- Ta₂PdSe₆ in C2/m, monoclinic: HISS density of states within about 0.4 eV of the Fermi level 0.096 states/eV per atom
- Nb₁₄VPt in P4/mmm, tetragonal, Pt_Nb⁰ defect (site 2 of 5), 32-site supercell: r2SCAN density of states within about 0.4 eV of the Fermi level 0.913 states/eV per atom
- MgHfZn₁₁ in P1̄, triclinic, Ag_Zn defect (site 5 of 7), substituted fraction x = 1/22: r2SCAN density of states within about 0.4 eV of the Fermi level 0.226 states/eV per atom
- ZrNbSnS₆ in P3m1, trigonal, Se_S defect (site 5 of 6), substituted fraction x = 1/24: r²SCAN+D3(BJ) density of states within about 0.4 eV of the Fermi level 0.262 states/eV per atom